Calculated properties

Formula & Case & Functional & Remark & Result \\
\hline
bare Ru(0001) slab & reaction SiMe2(nOct)(NMe2) → C12H28NSi* + H* (by C-H scission; SiMe2(nOct)(NMe2) = (dimethylamino)dimethyl(octyl)silane), slab cell with a surface area of 1.57 nm² & r2SCAN+rVV10 & not checked against measurements & ΔEr for forming the adsorbed products from the non-interacting reactants, with the surface annealed -2.94 eV \\
Langmuir–Hinshelwood step acac(a) + CH₃OH(a) → Hacac(a) + CH₃O(a) over Mo(111) & Hacac: acetylacetone (enol), acac: acetylacetonate & optB88-vdW//rev-vdW-DF2 & not checked against measurements & reaction energy for separately adsorbed reactants and products -0.06 eV \\